First-principles data

- CuAg2In2 [C2/c]: DFT (r2SCAN) avg. Bader vol. (Cu) 13.8 Å^3, avg. Bader vol. (Ag) 19.0 Å^3, avg. Bader vol. (In) 20.8 Å^3
- C$_{17}$H$_{15}$BrO$_{3}$ [P-1]: r2SCAN+rVV10 avg. Bader vol. (C) 10.0 Å^3, avg. Bader vol. (H) 6.1 Å^3, avg. Bader vol. (O) 15.0 Å^3, avg. Bader vol. (Br) 34.0 Å^3
- V3P [P42/n]: DFT (r2SCAN) avg. Bader vol. (V) 11.3 Å^3, avg. Bader vol. (P) 17.1 Å^3
- InCoSc [Cmcm]: DFT (r2SCAN) avg. Bader vol. (Sc) 12.0 Å^3, avg. Bader vol. (Co) 17.3 Å^3, avg. Bader vol. (In) 24.6 Å^3
- CuNa$_{2}$SiS$_{4}$ [I-4]: DFT (r2SCAN) avg. Bader vol. (Na) 9.9 Å^3, avg. Bader vol. (Cu) 13.8 Å^3, avg. Bader vol. (Si) 5.8 Å^3, avg. Bader vol. (S) 31.2 Å^3
- Pt$_{2}$CoHf$_{6}$ [Amm2]: DFT (r2SCAN) avg. Bader vol. (Hf) 16.3 Å^3, avg. Bader vol. (Co) 19.8 Å^3, avg. Bader vol. (Pt) 27.1 Å^3
- Nb$_{6}$CP$_{2}$ [C2/m]: DFT (r2SCAN) avg. Bader vol. (Nb) 15.0 Å^3, avg. Bader vol. (C) 11.3 Å^3, avg. Bader vol. (P) 17.7 Å^3
- Tl$_{3}$EuSr$_{2}$ [P4/mmm]: DFT (r2SCAN) avg. Bader vol. (Sr) 21.9 Å^3, avg. Bader vol. (Eu) 23.4 Å^3, avg. Bader vol. (Tl) 43.0 Å^3